First-principles data

According to GGA-PBEsol, Si<sub>7</sub>Ge (Cm) has a mixing enthalpy (reference states: Si and Ge, both in space group P63/mmc) of 4.265 meV atom⁻¹.